DFT results

La₂MgSiO₆ (space group R3̄) by HSE06 => formation energy from the elements -3.27 eV per atom
chalcopyrite lithium indium ditelluride (space group I4̄2d) by rev-vdW-DF2 => formation energy from the elements -0.60 eV per atom
MgIn₃SnP₅ (space group P1) by r2SCAN+rVV10 => formation energy from the elements -0.37 eV per atom
InPSe₂S₂ (space group C2/m) by r2SCAN+rVV10 => formation energy from the elements -0.39 eV per atom
CaSnSe2 (space group I41/amd) by r2SCANh => formation energy from the elements -1.36 eV per atom
fluorite-type barium difluoride by r2SCAN => formation energy from the elements -4.18 eV per atom [measured: formation enthalpy = -1207.1 kJ/mol (298 K)]
Be₂VN₃ (space group Cmc2₁) by r2SCANh => formation energy from the elements -1.10 eV per atom
SrGaSn (space group P6₃/mmc) by r2SCAN => formation energy from the elements -0.64 eV per atom
Bi₈Sb (space group P3̄m1) by r2SCAN+rVV10 => formation energy from the elements 0.05 eV per atom
Hg₈S (space group P6̄2m) by r2SCAN+rVV10 => formation energy from the elements 0.05 eV per atom
AgGaSnSiP₄ (space group I4̄) by r2SCAN => formation energy from the elements -0.21 eV per atom
HgZn₂Sb₃ (space group P2₁/c) by r2SCAN => formation energy from the elements -0.02 eV per atom
In₄SnS₄ (space group Pa3̄) by HSEsol => formation energy from the elements -0.60 eV per atom
WBSe₃ (space group R3̄m) by r2SCAN+rVV10 => formation energy from the elements -0.46 eV per atom
Bi₂Ir₂O₇ (bismuth iridate) (space group Fd3̄m) by r2SCAN => formation energy from the elements -1.11 eV per atom
AlB2-type niobium diboride by r2SCAN => formation energy from the elements -0.75 eV per atom [measured: formation enthalpy = -60 kcal/mol (298 K)]